Calculated properties

According to vdW-DF3-opt1, Hf<sub>2</sub>ZrS<sub>4</sub>Se<sub>2</sub> (space group Cm, no. 8) has an energy of mixing ΔE<sub>mix</sub> (reference states: Hf<sub>3</sub>S<sub>4</sub>Se<sub>2</sub> and Zr<sub>3</sub>S<sub>4</sub>Se<sub>2</sub>, both in space group P31m) of 0.403 meV/atom.